* ScPd6Pb2 (P-62m, #189): r2SCAN-L atomic volume 18 Å3/atom
* HfZrSi2 (P4/mmm), +1% uniaxial strain along [100]: r²SCAN average DOS within approximately ±0.2 eV of the Fermi level 0.211 states/eV per atom, ⟨vF⟩ 4.205 10⁵ m/s, energy relative to the unstrained structure 0.523 meV/atom, uniaxial tensile stress (negative in compression) 0.858 GPa
* Na2FeO4 (Cmcm): GGA-PBEsol largest local spin magnetic moment μ_spin 1.255 μB
* Al2B5N4P3 (R3m, #160): r2SCAN+rVV10 formation enthalpy -0.5 eV/atom
* VCu3 (P63/mmc, #194): PBEsol+SOC net magnetization 0.0 μB/atom
* TiTaRe2Mo2 (Imm2): r²SCAN largest Mo–ligand distance in the first coordination shell 2.598 angstrom
* BaSrMgH6 (P3m1, #156): LDA computed band gap 2.6 eV
* Ta2VSnSe8 (P3m1, #156): LDA average DOS within approximately ±0.4 eV of the Fermi level 0.548 states/eV per atom, near-EF spin polarization 22.17 %, largest local spin magnetic moment μ_spin 1.089 μB
* AgIn3As2S2 (P-4m2, #115): HSE computed band gap 0.7 eV
* HfTiS3Se (Pm), +1.5% biaxial strain in the (100) plane, other dimensions held: LDA computed minimum direct energy gap 0.275 eV
* W3Pt (Pm-3n, #223): HSE formation enthalpy 0.1 eV/atom
* C4H4TlI3N2 (P-1, #2), uniaxial strain ∥ [010]: +0.75%: r2SCAN+D3(BJ) atomic volume 21 Å3/atom
* VGeO4 (Pmmn, #59): r²SCAN (remark: doubtful) CBM effective mass 3.07 m_e
* HfZrTaS6 (R3, #146): r²SCAN (remark: doubtful: it includes the strain energy of another functional's geometry) formation enthalpy -1.6 eV/atom
* Zr5Se6Te4 (P-3m1, #164): r2SCAN+rVV10 unit-cell parameter a 3.858 angstrom, lattice parameter c 32.23 angstrom, ρ 5.757 g/cm^3, average nearest-neighbour interatomic distance 2.762 angstrom, minimum distance from Se to its nearest neighbors 2.677 angstrom, largest Se–ligand distance in the first coordination shell 2.709 angstrom
* LaMn2In2B (P4/mmm, #123): r²SCAN formation enthalpy -0.3 eV/atom
* ScPS4 (P-1), -0.75% biaxial strain in the (001) plane: rev-vdW-DF2 directionally averaged hole effective mass (harmonic mean) 1.217 m_e, energy relative to the unstrained structure 0.721 meV/atom, average of the two in-plane principal stresses (tension taken as positive) -0.612 GPa
* FeNiAl2 (P4/mmm): PBEsol+DMFT highest long-lived on-site d-electron moment in the paramagnetic (PM) phase 0.263 μB, max. instantaneous d moment 1.620 μB, mass enhancement m*/m 1.353
* InAl4P2As3 (Imm2, #44), in the InGa4P2As3 lattice: r²SCAN computed band gap 1.3 eV
* In4AsSb3 (I-42m): r²SCAN bulk modulus K 46 GPa
* Cr2Ru (Fd-3m), at 3 GPa: GAM atomic volume 12 Å3/atom
* SrMnSn (P4/nmm, #129), at 1.5 GPa: PBEsol+DMFT highest long-lived on-site d-electron moment in the paramagnetic (PM) phase 4.677 μB, max. instantaneous d moment 4.716 μB
* HgMg3S4 (R3m, #160): GAM directionally averaged hole effective mass (harmonic mean) 0.585 m_e, G_VRH 20.93 GPa, Young's modulus (Voigt–Reuss–Hill average) 55.32 GPa, elastic constant C11 86.26 GPa, elastic constant C12 37.20 GPa
* LaIrBiO6 (P-31c): r²SCAN ρ 7.944 g/cm^3, average nearest-neighbour interatomic distance 2.053 angstrom, unit-cell parameter a 5.530 angstrom, lattice parameter c 10.04 angstrom, avg. NN distance at the Bi site (6 neighbors) 2.202 angstrom